Simulation summary

KBa<sub>2</sub>O<sub>6</sub>I (Fm-3m, no. 225) by DD-RSH-CAM => theoretical E<sub>g</sub> (direct) 6.700 eV
GaCoF6 (R-3), -1.5% uniaxial strain along [0001] by HSE06 => maximum spin magnetic moment on a single atom 3.343 Bohr magnetons
Hf6NO (R-3) by PET-OMat-S (machine-learned potential) => shear modulus (VRH average) 77.17 GPa, aggregate Young's modulus Y (VRH) 196.3 GPa, stiffness matrix element C11 231.5 GPa, stiffness matrix element C12 100.2 GPa, stiffness matrix element C13 90.89 GPa, stiffness matrix element C33 266.1 GPa
IrSn<sub>2</sub> (Fm-3m, no. 225) by LAK => E<sub>f</sub> -0.27 eV atom⁻¹
Ag2Al4CoPt (P4mm, No. 99) by SevenNet-l3i5 (machine-learned potential) => E<sub>f</sub> -0.46 eV atom⁻¹
Sc<sub>3</sub>BiS<sub>2</sub> (Immm, no. 71) by GGA-PBEsol => electronic density of states near the Fermi level (within about 0.2 eV) 0.494 states/eV per atom
WPd<sub>7</sub> (I4/mmm, no. 139) by GGA-PBEsol => V/N 14.6 Å³ per atom
CuMnS<sub>2</sub> (P6<sub>3</sub>/mmc, no. 194), lattice fixed to that of CuCoS<sub>2</sub> by TASK => electronic density of states near the Fermi level (within about 0.2 eV) 0.343 states/eV per atom, spin polarization near the Fermi level 85.10 %, maximum spin magnetic moment on a single atom 3.761 Bohr magnetons